Calculated properties

Formula & Symmetry & System & Theory & Remark & Net spin on the atom (in its Voronoi cell) [electrons] \\
\hline
ferroelectric orthorhombic hafnia & - & zirconium-on-hafnium substitution (ZrHf), charge -1, spin 1/2, about C1 symmetry, nucleus: Hf with 7 O at 2.04 to 2.27 Å, 3.52 Å from the atom with the most spin & PBEsol on HSE06 geometries & the electron may be partly the host's own & 0.005 \\
4H-silicon carbide & P6$_3$mc & nitrogen–sulfur defect pair (NC–SC), 4H polytype, charge 0, spin 1/2, on the hexagonal site of C and the quasi-cubic site of C, about Cs symmetry, nucleus: Si with 3 C at 1.84 Å and 1 S at 2.33 Å, with the most spin & PBEsol on HSE06 geometries & probably depends on the cell's size & 0.179 \\